DFT results

rev-vdW-DF2 predicts that CH$_{3}$NC(CH$_{2}$)N* → CH$_{2}$CN* + CH$_{3}$N* on Al-terminated NiAl(100) has a d(C–N) at the transition state for the bond being cleaved of 2.07 Å, a magnitude of the imaginary frequency at the transition state in the rigid-slab approximation of 219 1/cm, a q$_{Bader}$(ads) at the TS of -2.44 e and a zero-point energy contribution to the forward activation barrier of -0.09 eV.
rev-vdW-DF2 predicts that the reaction CHC(CH)N* → CHCCH* + N* on Co/Si-terminated CoSi2(110) (remark: the surface itself rearranges) has a d(C–N) at the transition state for the bond being cleaved of 2.13 Å, a magnitude of the imaginary frequency at the transition state in the rigid-slab approximation of 278 1/cm, a q$_{Bader}$(ads) at the TS of -3.73 e and a zero-point energy contribution to the forward activation barrier of -0.06 eV.
rev-vdW-DF2 predicts that CH$_{3}$CH(CH$_{3}$)NCHCH* → CH$_{3}$CH(CH$_{3}$)N* + C$_{2}$H$_{2}$* on Al-terminated Ni$_{2}$Al$_{3}$(10$\bar{1}$1) has a d(C–N) at the transition state for the bond being cleaved of 2.00 Å, a magnitude of the imaginary frequency at the transition state in the rigid-slab approximation of 288 1/cm, a q$_{Bader}$(ads) at the TS of -3.19 e and a zero-point energy contribution to the forward activation barrier of -0.13 eV.